- TaRh2 (space group Cmcm), (001) face, 7.8-Å-thick slab: HSE density of states within about 0.2 eV of the Fermi level 0.505 states/eV per atom